Calculated properties

Ca2Pd2Zn (Immm) by r²SCAN+D3(BJ) => density of states within about 0.2 eV of the Fermi level 0.393 states/eV per atom
Ta5Cr2 (R-3m), on the lattice of Ta5Mo2 by EV93 => density of states within about 0.2 eV of the Fermi level 1.109 states/eV per atom
Ba3Cu (Cmmm), at the lattice parameters of Ba3Ni by r2SCAN => density of states within about 0.2 eV of the Fermi level 1.359 states/eV per atom, mean Fermi velocity 2.223 10⁵ m/s
Co2Pt2Ni3 (R-3m), -2.4% [1-100] uniaxial strain by r2SCAN => density of states within about 0.2 eV of the Fermi level 1.040 states/eV per atom, spin polarisation near the Fermi level -71.58 %, largest spin moment on one atom 2.056 μB, energy relative to the unstrained cell 6.971 meV/atom, uniaxial stress, positive in tension -7.642 GPa